{"compound": "Cu at a Si site of the coincidence interface joining the (110) face of tetragonal MoSi2 to the (0001) face of β-Si3N4", "system": "one solute atom per 0.53 nm², matched at 3:1 surface cells, rotated by 29.9°, Si3N4 strained by 3.1% and 2.8%", "method": "DFT-r2SCAN", "remark": "this method missed its lab check; an idealized interface, with no sites tried inside the Si3N4; the fracture surfaces are metastable", "free-surface minus interface segregation energy per solute atom (Rice-Wang, negative = embrittling), with the solute on the MoSi2 fracture surface [eV]": -1.00, "change in work of separation per unit area, solute on the MoSi2 fracture surface [J m⁻²]": -0.30}
{"compound": "a-SiO2 surface model carrying 1.4 free OH per square nanometre", "system": "recoil ejection of Si from the surface, kick along the outward normal to the Si atom, which has 4 Si-O bonds to the surface and lies 1.27 Å below the highest atom, 1.45 nm² cell at 0 K, one trajectory after a recoil of 23.43 eV", "method": "r2SCAN molecular dynamics", "remark": "a learned potential made the glass", "strongest attractive force pulling the silicon atom back towards the surface [eV/Å]": 8.36, "Si rise at F_max [Å]": 0.63, "ejection angle from the surface normal as the Si clears the surface [deg]": 35, "E_∥ of Si as it clears the surface [eV]": 0.52, "kinetic energy in the slab upon escape of the silicon atom [eV]": 2.48, "displacement of the most displaced slab atom as the silicon atom clears the surface [Å]": 2.10}
{"compound": "titanium disilicide (TiSi2)", "space_group": "Cmcm", "system": "Au interstitial (Au_i)", "method": "PBEsol on r2SCAN geometries", "remark": "not checked against measurements", "E_sol(Au) vs. bulk Au [eV]": 3.97}
{"compound": "a single Al adatom at a B step (with a triangular microfacet), with Mg in every second site of its edge, of Al(111)", "method": "transition-state theory on r2SCAN+rVV10", "remark": "this method missed its lab check on barriers; the added element's arrangement is assumed; the prefactor is assumed, and may be tenfold off; only a scale, as the barrier is under 3 kT", "single-path rate of adatom descent at the step via atomic exchange at 25 °C [s⁻¹]": 8.5e+11, "single-path rate of adatom descent at the step via atomic exchange at 100 °C [s⁻¹]": 1e+12, "single-path rate of adatom descent at the step via atomic exchange at 250 °C [s⁻¹]": 1.3e+12, "single-path rate of adatom descent at the step via atomic exchange at 400 °C [s⁻¹]": 1.5e+12}
{"compound": "polar orthorhombic (Pca21) Hf0.5Zr0.5O2 with Sr on 3.12% of the cation sites and compensating vacancies on 1.56% of the O sites", "system": "(111) film at +2% biaxial strain, one quasi-random Zr16Hf15SrO63 cell, uniform polarization reversal with the polar and spacer layers swapping roles", "method": "r2SCAN+rVV10", "remark": "not checked against measurements", "energy of the switched state referenced to the as-built state, dopants staying on the same sites [meV per formula unit]": 11.5, "P_s along c (ΔP/2) [μC/cm²]": 44.7, "out-of-plane spontaneous polarisation [μC/cm²]": 25.4}
{"compound": "non-crystalline La2Si2O7", "system": "reaction Si-O + H2 → Si-H + H-O of one molecule with one Si-O bond, at one 1.61 Å bond picked as typical, with the attacked Si bonded to 4 O, and the leaving O to 1 Si and 2 La at angles of 100° and 143° to the bond", "method": "r2SCAN+rVV10", "remark": "this method missed its lab check on reaction energies; a learned potential made the glass; other bonds change too; the search is unsure in glasses with a metal; the attacked bond doesn't fully break", "reaction energy relative to the gas-phase molecule and the pristine glass (negative = exothermic) [eV]": 1.09}
{"compound": "β-Si3N4(10-10) after exchange of 2.3 N/nm² for Br at a Br:N ratio of 3:1, starting from the bare surface", "system": "reaction N(surface) + 3 HBr(g) → 3 Br(surface) + NH3(g), 1.32 nm² cell", "method": "HSE06//r2SCAN+rVV10", "remark": "not checked against measurements; a rebuilt layer, which a real surface needn't reach", "avg. reaction energy, zero to current coverage [eV]": -4.38, "mean energy of reaction for raising the coverage from 1.5 per nm² to this value [eV]": -2.81}
{"compound": "reaction of Ga(CH3)2(NH2) with NH3 to form Ga(CH3)(NH2)2 and CH4 in the gas phase", "method": "PBE0-D3(BJ)//ωB97X-D3(BJ)", "heat of reaction ΔH at 298 K [kJ mol⁻¹]": -47.8}
{"compound": "Si(100)-(2×1) surface made up of H–Si–Si–OH dimers with all OH groups on one side of the row", "system": "band of the bend of OH bonded to Si (mixed with the Si-O stretch of OH bonded to Si; motion of the slab's own bonds; one mode per cell) at the reacting site after the step O-H* + O-MoO2Cl* → (O)2MoO2* + HCl (earlier: MoO2Cl2 binds at O-H and loses Cl as HCl), 1.2 nm² cell", "method": "r2SCAN+rVV10", "remark": "not checked against measurements; the product may have lower forms", "infrared intensity per cell for polarization perpendicular to the surface [km/mol]": 7.7}
{"compound": "ruthenium monosilicide (RuSi)", "space_group": "Pm-3m", "system": "solute Ge atoms, rich limits set by the pure elements or spontaneous vacancies, ignoring other compounds", "method": "DFT-r2SCAN", "remark": "this method missed its lab check; may not be converged with the cell's size; this route is in doubt", "equilibrium activation energy for diffusion by the Ru vacancy mechanism, relative to its most stable site (Ru-rich limit) [eV]": 7.22, "Si-rich equilibrium activation enthalpy of diffusion via V_Ru, with its most stable site as the zero of energy [eV]": 6.41}
{"compound": "ethanethiol adsorbed on clean InAs(110)", "system": "coverage 0.64 per nm², intact", "method": "RPBE-D3//r2SCAN+rVV10", "remark": "the same calculation in r2SCAN+rVV10 missed its lab check", "adsorption energy, negative when adsorption is favourable [eV]": -0.81}
{"compound": "gaseous NbF5(SMe2)⁻", "system": "doublet, anion of: (dimethyl sulfide)pentafluoroniobium", "method": "ωB97X-D3(BJ)", "shortest central atom–ligand distance d(Nb–F) [Å]": 1.922, "longest center-to-ligand Nb–F distance [Å]": 2.015, "internuclear separation R(Nb–S) [Å]": 2.729, "smallest ∠(F–Nb–F) [deg]": 89, "maximum F–Nb–F valence angle [deg]": 177, "narrowest F–Nb–S angle [deg]": 78}
{"compound": "m-zirconia", "system": "As-for-O substitution (AsO), on the O site with 3 Zr neighbours at a mean 2.09 Å, net spin 0 μB at charge +1 and 1 μB at charge 0, in a metastable form at charge +1", "method": "DFT-r2SCAN", "remark": "it has rearranged away from the named sites; a lower electronic state was found; one charge is never the lowest (negative U); the carrier changes its orbital on the way; from an extrapolated curve; such barriers missed their lab check, and real ones can be far lower", "classical thermal barrier for electron capture from the 1D configuration-coordinate model, starting charge state +1 [eV]": 0.01}
{"compound": "O vacancy with added NH near the interface of amorphous Al2O3 on bixbyite In2O3(001)", "system": "0.0 Å into the bixbyite In2O3 from interface 1", "method": "HISS", "remark": "one site in one model; a metastable level in HSE06; involves a charge at which the stack's own anions bond to each other; the same calculation in HSE06 missed its lab check", "ε(+2/+1) relative to the valence band maximum of bixbyite In2O3 [eV]": 1.33}
{"compound": "gaseous Ni(OH)(hfac)⁺", "system": "doublet, cation of: (hexafluoroacetylacetonato)(hydroxo)nickel", "method": "B2GP-PLYP-D3(BJ)//ωB97X-D3(BJ)", "remark": "a ground state's spin is unsure", "electronic energy of the S = 3/2 state relative to the S = 1/2 state [eV]": 0.04}
{"compound": "Pca2₁ Hf0.5Zr0.5O2 with La on 3.12% and P on 3.12% of the cation sites", "system": "stress-free, one quasi-random Hf15Zr15LaPO64 cell, uniform polarization reversal with the polar and spacer layers swapping roles", "method": "r2SCAN+rVV10", "remark": "not checked against measurements", "ferroelectric switching barrier [meV per formula unit]": 58.7, "energy of the switched state referenced to the as-built state, dopants staying on the same sites [meV per formula unit]": 29.6, "P_s along c (ΔP/2) [μC/cm²]": 47.5}
{"compound": "non-crystalline In–Ga–Zn oxide with [In]:[Ga]:[Zn] = 2:3:1", "system": "Zn atom (bonded to 5 O at 1.94 to 2.18 Å), defect-free, quenched sample 4", "method": "r2SCAN with semicore states", "remark": "such values missed their lab check; a learned potential made the glass; the sign means little, as η is near 1", "⁶⁷Zn NMR quadrupolar coupling parameter C_Q [MHz]": 15.2}
{"compound": "rutile tin dioxide", "system": "complex formed by a N-for-O substitution and a N-for-O substitution (NO–NO), charge 0, spin 1, about C2h symmetry, nucleus: O with 3 Sn at 2.04 to 2.08 Å, 2.66 Å from the atom with the most spin, mean of 2 alike", "method": "PBEsol on HSE06 geometries", "isotropic hyperfine parameter a for ¹⁷O [MHz]": 2.61, "uniaxial hyperfine constant b of the oxygen-17 nucleus (A∥ = a + 2b) [MHz]": -1.13, "¹⁷O quadrupole coupling constant [MHz]": 5.96, "Voronoi spin population of the atom [electrons]": 0.007}
{"compound": "ruthenium (Ru)", "space_group": "P63/mmc", "system": "random distribution of Pd on the Ru sublattice, 3.1 per 100 lattice sites, atoms at rest, averaged over directions", "method": "r2SCAN + Kubo-Greenwood on PBEsol geometries", "ρ_0 [μΩ cm]": 6.0, "residual electrical resistivity normalized by defect concentration [μΩ cm per % of sites]": 1.9}
{"compound": "Si0.5Ge0.5(100)-(2×1) surface, each dimer atom capped by one Cl", "system": "etch step (*GeCl)(*Si)2SiCl + Cl(g) → (*Si)2SiCl2 + *GeCl• (Cl• breaking the Si-Ge dimer bond, from the Si side), at a site where one Si atom starts bonded to Cl at 2.05, Si at 2.35, Si at 2.36, Ge at 2.47 Å, 1.22 nm² cell", "method": "r2SCAN+rVV10", "remark": "this method missed its lab check on barriers; no saddle was found; one random arrangement of the alloy; semilocal DFT tends to lower or remove radicals' barriers; the barrier from the intact adsorbed state is unknown", "activation energy from the initial state [eV]": 0.00}
{"compound": "the reaction SiH2I2* → SiH2I* + I* on Si-terminated tetragonal MoSi2(112) precovered with 14.5 F per nm²", "system": "1.24 nm² cell", "method": "r2SCAN+rVV10//rev-vdW-DF2", "remark": "the same calculation in rev-vdW-DF2 missed its lab check on clean surfaces' barriers; the surface itself rearranges; an adsorbed state may be short-lived; the layer has a lower arrangement that the search missed; the layer rearranges into a higher form than its reference, and a lower one may exist; may include a further rebuilding of the surface; only an estimate, as no saddle converged", "activation barrier relative to the adsorbed reactant [eV]": 5.16}
{"compound": "reaction Cr(CO)4(NH3)(g) → Cr(CO)3(NH3)(g) + CO(g)", "method": "B2GP-PLYP-D3(BJ)//ωB97X-D3(BJ)", "remark": "not checked against measurements", "BDE at 0 K [eV]": 1.74}
{"compound": "freestanding Hf0.5Zr0.5O2 membrane with (112) faces and 8 cation layers, derived from the tetragonal P42/nmc polymorph", "system": "indexed on a 3.6 × 3.6 × 5.2 Å cell, Hf and Zr in alternate planes, with 1 HCl taken up on each face per 37 Å² cell", "method": "r2SCAN+rVV10", "remark": "not checked against measurements; it may have no barrier to the lower form; sensitive to the arrangement of H; only metastable", "mean cation Bader charge Q_B in cation layer 1 from the higher-vacuum-level side [e]": 2.62, "mean cation Bader charge Q_B in cation layer 2 from the higher-vacuum-level side [e]": 2.65, "mean cation Bader charge Q_B in cation layer 3 from the higher-vacuum-level side [e]": 2.69, "mean cation Bader charge Q_B in cation layer 4 from the higher-vacuum-level side [e]": 2.68, "mean cation Bader charge Q_B in cation layer 5 from the higher-vacuum-level side [e]": 2.68, "mean cation Bader charge Q_B in cation layer 6 from the higher-vacuum-level side [e]": 2.69}
{"compound": "the reaction HCl* → Cl* + H* on Al/Rh-terminated RhAl(110) precovered with 8.9 O per nm²", "system": "1.01 nm² cell", "method": "RPBE//rev-vdW-DF2", "remark": "the surface itself rearranges; an adsorbed state may be short-lived; only a state on top of the layer, and a chemisorbed one may have been missed; the saddle has no imaginary mode on a rigid slab; may include a further rebuilding of the surface", "activation barrier relative to the adsorbed reactant [eV]": 0.13}